DFT results

[PET-OMat-S (machine-learned potential)] CoAu2AgIn (P3m1): formation energy = 0.1 eV per atom